| compound | system | theory | remark | result |
|---|---|---|---|---|
| freestanding ZrO2 membrane with (110) faces and 6 cation layers, derived from the tetragonal P42/nmc polymorph | indexed with a = 3.6 Å, b = 3.6 Å, c = 5.2 Å, coverage of 2 NH3 per 26 Å² on each surface | r²SCAN+rVV10 | not checked against measurements; the bare film is only metastable; it may have no barrier to the lower form; only metastable | energy change from the bare film (per NH3 taken up, negative if favorable) -1.021 eV |
| a free-standing (011) film of 8 cation layers cut from polar orthorhombic (Pca21) Hf0.5Zr0.5O2 | polar axis c, Hf and Zr in alternate planes, with 1 × (O replaced by N on the positive face and H⁺ added on the negative face) per 37 Å² cell | HSE06 on r²SCAN+rVV10 geometries | not checked against measurements; the bare film is only metastable | energy change from the bare film (per pair of charges put on the faces, taking up NH3 and giving off H2O, negative if favorable) 0.484 eV |
| polar o-phase (Pca21) HfO2 (100) film with 6 layers of metal ions and vacuum on both sides | c as polar axis, both surfaces N-substituted, each with 1 × 2 N replacing 1 × 3 O per 25 Å² | LDA on r²SCAN+rVV10 geometries | not checked against measurements; the bare film is only metastable | energy change from the bare film (per 3 O replaced by 2 N, taking up NH3 and giving off H2O, negative if favorable) 5.157 eV |